At the DFT (r2SCAN) level, Na2TlPO4 (space group I-42m) (remark: doubtful) shows a hole mass (harmonic mean over directions) of 0.876 m_e. According to optB88-vdW, monoclinic Au₂GeHgS₂Te₂ (space group C2, #5) (remark: doubtful) has a hole mass (harmonic mean over directions) of 0.828 m_e. According to v2-sregTM, monoclinic Ag₂B₂SSeTe₂ (space group C2, #5) has a hole mass (harmonic mean over directions) of 0.446 m_e. According to DFT-PBEsol, Ga6AsP3Sb2 (space group P1) has a hole mass (harmonic mean over directions) of 0.105 m_e, a shear modulus (Hill average) of 42.50 GPa, a Young's modulus (Hill average) of 105.8 GPa, a Poisson's ratio (Hill average) of 0.244 and a Vickers hardness (empirical estimate) of 6.418 GPa. According to SCAN, BaCa2Sb2 (space group P-3m1) has a hole mass (harmonic mean over directions) of 0.562 m_e. According to DFT-PBEsol, monoclinic Ag₂LiO₆Sc₃ (space group C2/m, #12) (remark: doubtful) has a hole mass (harmonic mean over directions) of 2.183 m_e. At the DFT-PBEsol level, triclinic Ge₃Mg₄N₈Sn (space group P1, #1) shows a hole mass (harmonic mean over directions) of 0.566 m_e, a shear modulus (Hill average) of 76.84 GPa, a Young's modulus (Hill average) of 196.2 GPa, a highest zone-centre vibration of the computed cell of 745.7 cm⁻¹, an energy of mixing from MgGeN2 and MgSnN2 in the Pna21 structure of 9.703 meV/atom and a Poisson's ratio (Hill average) of 0.277. At the DFT (r2SCAN) level, rhombohedral CdO₄Zn₃ (space group R3̄m, #166) (remark: doubtful) shows a hole mass (harmonic mean over directions) of 0.787 m_e.